At the PBE0-D3(BJ)//ωB97X-D3(BJ) level, an intermediate formed when CuCl undergoes gas-phase ligand exchange with BH3 to yield CuH and BH2Cl (spin multiplicity 1, containing both the breaking and the forming bonds) (remark: not checked against measurements) shows a H_rel (298 K, separated reactants as zero) of -110.2 kJ mol⁻¹.

According to PW6B95-D3(BJ)//ωB97X-D3(BJ), the product complex of the gas-phase protolysis Cu(acac)2 + HCl → Cu(acac)Cl + Hacac (doublet; Hacac: acetylacetone (enol), acac: acetylacetonate) (remark: not checked against measurements) has a H_rel (298 K, separated reactants as zero) of -34.6 kJ mol⁻¹.